Simulation summary

When a slab model of the orthorhombic Pca21 HfO2 (111) surface (free-standing, 6 cation layers) (polar axis along c, 1×2 supercell (90 Å²) with 2 OH⁻ adsorbed on the positive surface and 2 H⁺ on the negative surface, 2 Al substituting for Hf and 1 oxygen vacancy, dopants in the outermost cation layer of the negative polar surface) is calculated with one-shot HSE06 on r2SCAN+rVV10 orbitals and geometries (remark: not checked against measurements; includes a lasting rearrangement of the host), the E_sol(Al) w.r.t. α-Al₂O₃ and monoclinic HfO2 is 0.458 eV per Al.
We ran PBEsol on r2SCAN+rVV10 geometries on a slab model of the orthorhombic Pca21 ZrO2 (001) surface (free-standing, 6 cation layers) (P along c, 1×2 supercell, 2 × (OH⁻ on the P+ face, H⁺ on the P− face), 1 Al_Zr and 1 F_O per 53 Å² cell, dopants in the central layers) (remark: not checked against measurements; includes a rearrangement of a face) and found that its solution energy per Al, taking up corundum and HF and giving off monoclinic ZrO2 and H2O is -0.248 eV per Al.